Computed values

Compound  System  Functional  Remark  Lower limit of log10 of the uptake rate on Cu(111) over that on hydroxylated Si3N4 (150 °C)  Lower limit of log10 of the uptake rate on Cu(111) over that on hydroxylated Si3N4 (250 °C)  Lower limit of log10 of the uptake rate on Cu(111) over that on hydroxylated Si3N4 (350 °C)  Upper limit of log10 of the uptake rate on Cu(111) over that on hydroxylated Si3N4 (150 °C)  Upper limit of log10 of the uptake rate on Cu(111) over that on hydroxylated Si3N4 (250 °C)  Upper limit of log10 of the uptake rate on Cu(111) over that on hydroxylated Si3N4 (350 °C)
uncovered Cu(111) compared with OH/NH-terminated β-Si₃N₄(0001) (6.0 and 6.0 per nm² respectively)  initial uptake of HfCl4 after the inhibitor 3-hexyne (100 Pa; a full layer wherever it stays), 10 Pa precursor partial pressure  transition-state theory on optB88-vdW//r2SCAN+rVV10 (no better than guessing on published processes)  r2SCAN+rVV10 missed its lab check on sticking probabilities; first steps on ideal surfaces, not a film's selectivity; the limits are for a further step that takes 1 s or no time; the slab has a lower form; this approach missed its lab check on selectivity; uptake on Cu(111) is rough; uptake on hydroxylated Si3N4 may be too low  -8.1  -9.6  -4.6  6.5  6.2  6.0